DFT results

We ran LAK on r²SCAN+rVV10 geometries on 2H-MoS2 (P63/mmc) with P on 1% of the S sites (3.7×10²⁰ cm⁻³) (bulk layered crystal, periodic array of neutral dopants, at the undoped r2SCAN+rVV10 lattice, no spin-orbit coupling) (remark: not checked against measurements) and found that its root-mean-square matrix element for hole scattering by dopants, multiplied by the cell volume, at wavevector transfer 0.46 Å⁻¹ and 0.31 eV from the band edge is 130 eV Å³.

When W-site-doped 2H-WS2 (P63/mmc) with an atomic ratio Ta/(W + Ta) of 4.17% (7.7×10²⁰ cm⁻³) (neutral dopants periodically arranged in the layered bulk, cell fixed to the undoped r2SCAN+rVV10 one, spin-orbit interaction omitted) is calculated with TASK on r²SCAN+rVV10 geometries (remark: not checked against measurements), the root-mean-square matrix element for hole scattering by dopants, multiplied by the cell volume, at wavevector transfer 0.66 Å⁻¹ and 0.67 eV from the band edge is 97 eV Å³.

When 2H-WS2 (P63/mmc) with 12.5% of the W atoms replaced by Nb (2.3×10²¹ cm⁻³) (neutral dopants periodically arranged in the layered bulk, cell fixed to the undoped r2SCAN+rVV10 one, spin-orbit interaction omitted) is calculated with r²SCAN on r²SCAN+rVV10 geometries (remark: not checked against measurements), the root-mean-square matrix element for hole scattering by dopants, multiplied by the cell volume, at wavevector transfer 1.14 Å⁻¹ and 0.96 eV from the band edge is 80 eV Å³.

When the 3C polytype of SiC (F-43m) in which aluminum substitutes for 0.926% of the silicon atoms (4.5×10²⁰ dopants per cm³) (periodic dopants in charge state q = 0, undoped lattice parameters from r2SCAN, w/o SOC) is calculated with r²SCAN (remark: not checked against measurements), the root-mean-square matrix element for hole scattering by dopants, multiplied by the cell volume, at wavevector transfer 0.48 Å⁻¹ and 0.05 eV from the band edge is 51 eV Å³.

When Si3Ge (P-4m2) with a substitutional Ga concentration of 3.8×10²⁰/cm³ (1.04% of Si lattice sites) (ordered alloy, periodic array of neutral dopants, site beside 2 Si and 2 Ge, at the undoped r2SCAN lattice, site symmetry mm2, no spin-orbit coupling) is calculated with TASK on r²SCAN geometries (remark: not checked against measurements; another form is close in energy, and other methods may prefer it), the root-mean-square matrix element for hole scattering by dopants, multiplied by the cell volume, at wavevector transfer 0.49 Å⁻¹ and 0.25 eV from the band edge is 59 eV Å³.